Computed values

When ordered Na0.8K0.2H (space group R-3m, #166) is calculated with HSE, the calculated energy band gap is 4.5 eV.
When V2W2O11 (space group R-3m) (on the lattice of Ta2W2O11) is calculated with DD-r2SCANH, the calculated energy band gap is 1.9 eV.